Compound & Theory & Remark & Result \\
\hline
Fm-3m BaF2(110) on R-3m RbYS2(10-14) & r²SCAN+rVV10 & - & ideal work of separation 0.731 J/m^2; smallest cross-interface atomic separation 2.21 Å; interfacial dipole energy -1.56 eV \\
I4/mmm Bi2O2Se(112) on Pmn21 AgCd2GaS4(110) & r²SCAN+rVV10 & - & ideal work of separation 0.580 J/m^2; smallest cross-interface atomic separation 2.31 Å; interfacial dipole energy -1.30 eV \\
W(110) on KTaO3(110) (cubic perovskite structure) & r²SCAN+rVV10 & this method failed a lab check: a work of adhesion's change between two substrates & ideal work of separation 1.74 J/m^2; work of adhesion (lesser of the work of separation and twice the metal surface energy) 1.74 J/m^2; contact angle (CA) 124 degrees \\
HfO2(110) (polar orthorhombic hafnia structure)–Cu(111) interface & r²SCAN+rVV10 & this method failed a lab check: a work of adhesion's change between two substrates & ideal work of separation 1.30 J/m^2; work of adhesion (lesser of the work of separation and twice the metal surface energy) 1.30 J/m^2; contact angle (CA) 107 degrees \\
film of BaMoO3(100) on Te(10-10) & r²SCAN+rVV10 & this method failed a lab check: work of separation & ideal work of separation 1.07 J/m^2 \\
film of LiCl(100) on AuBr(001) & r²SCAN+rVV10 & - & ideal work of separation 0.166 J/m^2; smallest cross-interface atomic separation 3.35 Å; interfacial dipole energy 0.0614 eV \\
film of zinc-blende BN(110) on cubic C(110) & r²SCAN+rVV10 & - & ideal work of separation 7.77 J/m^2; smallest cross-interface atomic separation 1.52 Å \\
film of NaCl(100) on CdSnAs2(100) & r²SCAN+rVV10 & - & ideal work of separation 0.118 J/m^2; smallest cross-interface atomic separation 3.16 Å; interfacial dipole energy -0.0139 eV \\
C2/c BeP2(11-1) on P63/mmc MoTe2(0001) & r²SCAN+rVV10 & - & ideal work of separation 0.428 J/m^2; smallest cross-interface atomic separation 3.38 Å; interfacial dipole energy 0.0539 eV \\
film of AlSb(110) on Gd2O3(110) & r²SCAN+rVV10 & - & ideal work of separation 0.793 J/m^2; smallest cross-interface atomic separation 1.76 Å; interfacial dipole energy 2.33 eV \\
film of Ti2GaC(0001) on InF3(10-14), fit 2 & r²SCAN+rVV10 & this method failed a lab check: work of separation & ideal work of separation 4.88 J/m^2 \\
film of hexagonal MoS2(0001) on La2Si2O7(011) & r²SCAN+rVV10 & - & ideal work of separation 0.343 J/m^2; smallest cross-interface atomic separation 3.15 Å; interfacial dipole energy 0.692 eV \\